Simulation summary

* Au4InGaSn2 (space group Imma): r²SCAN distance between the nearest gold and gallium atoms 2.69 Å, distance between the nearest gold and indium atoms 2.80 Å, distance between the nearest gold and tin atoms 2.81 Å
* FrEuSiS₄ (space group P2₁2₁2₁, #19): r2SCAN+rVV10 distance between the nearest silicon and sulfur atoms 2.10 Å, distance between the nearest europium and sulfur atoms 2.83 Å, distance between the nearest francium and sulfur atoms 3.52 Å
* Cs₃SbAt (space group C2/m, #12): r2SCAN+rVV10 shortest Sb–Sb distance 2.90 Å, shortest Cs–Cs distance 3.65 Å, distance between the nearest cesium and antimony atoms 3.84 Å, distance between the nearest cesium and astatine atoms 3.86 Å
* CsRbBeI₄ (space group P2₁/m, #11): r2SCAN+rVV10 distance between the nearest beryllium and iodine atoms 2.41 Å, distance between the nearest rubidium and iodine atoms 3.59 Å, distance between the nearest cesium and iodine atoms 3.85 Å
* Na6PtF12 (space group P-1): r²SCAN distance between the nearest platinum and fluorine atoms 1.94 Å, shortest F–F distance 1.99 Å, distance between the nearest sodium and fluorine atoms 2.15 Å
* Hf₂ZrNbN₄ (space group P2/m, #10): r²SCAN distance between the nearest hafnium and nitrogen atoms 2.21 Å, distance between the nearest zirconium and nitrogen atoms 2.29 Å, distance between the nearest niobium and nitrogen atoms 2.30 Å
* Sr₂LuOsO₆ (space group P2₁/c, #14): r²SCAN distance between the nearest osmium and oxygen atoms 1.96 Å, distance between the nearest lutetium and oxygen atoms 2.17 Å, distance between the nearest strontium and oxygen atoms 2.55 Å
* Lu₆SeO₁₂ (space group R3̄, #148): r²SCAN distance between the nearest selenium and oxygen atoms 1.84 Å, distance between the nearest lutetium and oxygen atoms 2.13 Å
* Ra₂AuInO₄ (space group P4/mmm, #123): r²SCAN distance between the nearest gold and oxygen atoms 2.00 Å, distance between the nearest indium and oxygen atoms 2.11 Å, distance between the nearest radium and oxygen atoms 2.89 Å
* Y₂NiPt₂ (space group Immm, #71): r²SCAN distance between the nearest nickel and platinum atoms 2.56 Å, distance between the nearest yttrium and platinum atoms 2.89 Å
* C13H13NO5 (space group Pc): r2SCAN+rVV10 distance between the nearest hydrogen and oxygen atoms 0.97 Å, distance between the nearest carbon and hydrogen atoms 1.08 Å, distance between the nearest carbon and oxygen atoms 1.22 Å, distance between the nearest carbon and nitrogen atoms 1.33 Å, shortest C–C distance 1.36 Å
* Co₃VSe₄ (space group R3m, #160): r²SCAN distance between the nearest cobalt and selenium atoms 2.35 Å, distance between the nearest vanadium and selenium atoms 2.37 Å
* Hf₂Pt₃ (space group I4/mmm, #139): r²SCAN distance between the nearest hafnium and platinum atoms 2.74 Å, shortest Pt–Pt distance 2.86 Å
* Sb₂TeSe₂ (space group Pnma, #62): r2SCAN+rVV10 distance between the nearest antimony and selenium atoms 2.61 Å, distance between the nearest antimony and tellurium atoms 2.80 Å
* ScHfCoSi2 (space group C2/m): r²SCAN distance between the nearest cobalt and silicon atoms 2.24 Å, distance between the nearest scandium and silicon atoms 2.68 Å, distance between the nearest hafnium and silicon atoms 2.72 Å
* K₃Tl₃GeBr₈ (space group R3̄m, #166): r2SCAN+rVV10 distance between the nearest germanium and bromine atoms 2.85 Å, distance between the nearest potassium and bromine atoms 3.23 Å, distance between the nearest thallium and bromine atoms 3.29 Å
* NbS₂ (space group R3m, #160): r2SCAN+rVV10 distance between the nearest niobium and sulfur atoms 2.47 Å
* CaY₄Rh₅ (space group P4/mmm, #123): r²SCAN distance between the nearest yttrium and rhodium atoms 2.87 Å, distance between the nearest calcium and rhodium atoms 3.04 Å
* Hf₂TaAl (space group P4/mmm, #123): r²SCAN distance between the nearest hafnium and aluminum atoms 2.98 Å, distance between the nearest hafnium and tantalum atoms 2.98 Å
* ordered Ba₀.₂₅Sr₀.₃₇₅Ca₀.₃₇₅ (space group R32, #155): r²SCAN distance between the nearest strontium and calcium atoms 3.90 Å, distance between the nearest barium and calcium atoms 4.24 Å
* C28H26FeN4O18 (space group P-1): r2SCAN+rVV10 distance between the nearest hydrogen and oxygen atoms 0.98 Å, distance between the nearest nitrogen and hydrogen atoms 1.05 Å, distance between the nearest hydrogen and carbon atoms 1.08 Å, distance between the nearest carbon and oxygen atoms 1.22 Å, shortest C–C distance 1.37 Å, distance between the nearest iron and oxygen atoms 2.01 Å
* LaPd₈In₂ (space group C2/m, #12): r²SCAN distance between the nearest palladium and indium atoms 2.70 Å, shortest Pd–Pd distance 2.73 Å, distance between the nearest lanthanum and palladium atoms 2.86 Å
* Hf₃Pt₂CuZn₃ (space group P6̄2m, #189): r²SCAN distance between the nearest copper and zinc atoms 2.48 Å, distance between the nearest platinum and zinc atoms 2.71 Å, distance between the nearest hafnium and platinum atoms 2.76 Å
* Rb₃As₂Br₉ (space group P3̄m1, #164): r2SCAN+rVV10 distance between the nearest arsenic and bromine atoms 2.50 Å, distance between the nearest rubidium and bromine atoms 3.68 Å
* Cu₁₀Zn₄FeGe₅S₂₀ (space group C2, #5): r²SCAN distance between the nearest germanium and sulfur atoms 2.25 Å, distance between the nearest copper and sulfur atoms 2.28 Å, distance between the nearest iron and sulfur atoms 2.32 Å, distance between the nearest zinc and sulfur atoms 2.35 Å
* Tm₂Ni₂In (space group Cmmm, #65): r²SCAN shortest Ni–Ni distance 2.40 Å, distance between the nearest thulium and nickel atoms 2.76 Å, distance between the nearest nickel and indium atoms 2.79 Å
* Ag3RuBr7 (space group Cm): r2SCAN+rVV10 distance between the nearest ruthenium and bromine atoms 2.47 Å, distance between the nearest silver and bromine atoms 2.61 Å
* GaHf5S8 (space group C2/m): r²SCAN distance between the nearest hafnium and sulfur atoms 2.52 Å, distance between the nearest gallium and sulfur atoms 3.44 Å
* Zr₃Rh₄ (space group R3̄, #148): r²SCAN distance between the nearest zirconium and rhodium atoms 2.67 Å, shortest Rh–Rh distance 2.78 Å
* La₃Pd₄Zn₂ (space group C2/m, #12): r²SCAN distance between the nearest palladium and zinc atoms 2.54 Å, distance between the nearest lanthanum and palladium atoms 3.03 Å
* GaUI₆ (space group C2/m, #12): r2SCAN+rVV10 distance between the nearest uranium and iodine atoms 2.94 Å, distance between the nearest gallium and iodine atoms 3.00 Å
* Zn2SiTe4 (space group P-42m): r2SCAN+rVV10 distance between the nearest silicon and tellurium atoms 2.54 Å, distance between the nearest zinc and tellurium atoms 2.68 Å